| crystal | space group | method | nearest neighbours (H–F) [Å] | nearest neighbours (Ti–F) [Å] | nearest neighbours (Cs–F) [Å] |
|---|---|---|---|---|---|
| Cs<sub>2</sub>TiH<sub>4</sub>F<sub>10</sub> | P2<sub>1</sub>/c, monoclinic | r²SCAN | 0.96 | 1.85 | 3.09 |